Computed values

According to r²SCAN, the (101) surface of NbBO4 [I41/amd] has an IP of 7.44 eV.

At the r²SCAN level, Ag4AsPSe6 [Cm] shows a net magnetization of 0.00 μB per atom.

At the LDA against the same structure relaxed again level, BeO [Pnma] (compare: structure) shows a LDA energy relative to the lower-energy structure reported for its trial of 56 meV atom⁻¹.

At the r²SCAN level, HfTa5C3 [P31m] shows a net magnetization of 0.00 μB per atom.

According to r²SCAN, BaZn2(AsO4)2 [R-3] has a computed E_gap of 3.50 eV.

At the r²SCAN level, TaMo3 [Fm-3m] shows a G of 110 GPa and a Young modulus of 288 GPa.

According to r²SCAN, Ca2Pb [Pnma] (temperature: 600) has a maximum directional lattice thermal conductivity at 600 K from the Boltzmann transport equation with r2SCAN of 0.78 W m-1 K-1, an isotope-pure κ_ph at T = 600 K, averaged over directions (BTE, r2SCAN) of 0.66 W m-1 K-1, a τ_4ph⁻¹/τ_tot⁻¹ for heat-carrying modes (r2SCAN-BTE, T = 600 K) of 13.0 %, a thermal-conductivity-weighted median phonon mean free path at 600 K from r2SCAN BTE calculations of 11.2 nm, a r2SCAN-BTE κ_l ∥ a at 600 K of 0.56 W m-1 K-1 and a lattice thermal conductivity along the b axis at 600 K (BTE, r2SCAN) of 0.78 W m-1 K-1.

At the r²SCAN level, RaVO3 [P63/mmc] shows a computed E_gap of 0.00 eV.

At the r²SCAN, quasi-harmonic to first order level, CrTiO2N [Cc] shows a direction-averaged linear expansion coefficient α_L(300 K) computed with the r2SCAN functional of 5.3 ppm/°C, a linear thermal expansivity α averaged from 300 K to 1000 K using the r2SCAN meta-GGA of 6.7 ppm/°C, a mode-averaged Grüneisen parameter at 300 K calculated with the r²SCAN functional of 1.17 and a constant-volume thermal pressure coefficient at 300 K from the r2SCAN functional of 3.50 MPa/K.

According to r²SCAN, K3BaNb4O12 [Im-3m] has a mean atomic volume of 13.0 Å³ per atom.

At the r²SCAN level, half-Heusler TiPdSn [F-43m] shows a computed minimum direct band gap of 1.29 eV.

According to r²SCAN+rVV10, from the optical spectrum, CsCl-type LiHg [Pm-3m] has an intraband plasma frequency of 8.53 eV.

At the r²SCAN level, Ti5VGe12 [F222] shows a G of 96 GPa and a Young modulus of 229 GPa.

According to Eliashberg theory (on r²SCAN's linear response, with PBEsol's spin-orbit correction), W3N2 [R-3m] (spin-orbit: if heavy) has a ξ_0 (clean limit, r2SCAN + any SOC correction) of 49 nm, a relative spread of the superconducting gap Δ_k across the Fermi surface of 54 % and a λ⟨ω²⟩ (r2SCAN, with any SOC correction) of 875 meV².

At the r²SCAN level, TiMn20Si7 [R-3] shows an incompressibility of 198 GPa.

At the Boltzmann transport at a constant relaxation time (r²SCAN's bands fitted to HSE06's, with spin-orbit coupling) level, ScWB4 [Pbam] (temperature: 600, bands: hse06, doping: 20) shows a S (n-type, 10²⁰ cm⁻³, 600 K, constant τ) of -265 μV K⁻¹, a conductivity effective mass at an electron concentration of 10²⁰ cm⁻³ and 600 K of 0.51 m0, a Fermi surface complexity factor at 600 K for an electron concentration of 10²⁰ cm⁻³ of 6.9, an n-type PF_max (600 K, τ = 10 fs) of 52.4 μW/(cm K²), a peak thermoelectric power factor (PF) for electrons along the most favorable axis at 600 K with a constant relaxation time of 10 fs of 70.2 μW/(cm K²) and a ratio of the maximum n-type power factor along the best axis to the worst-axis power factor at the same carrier concentration and 600 K of 2.4.